Computed values

Compound  Space group  Theory  Remark  ω_max(Γ) [cm-1]
ordered Ge0.6Si0.4  #166  GFN1-xTB (tight binding)  without LO-TO splitting  428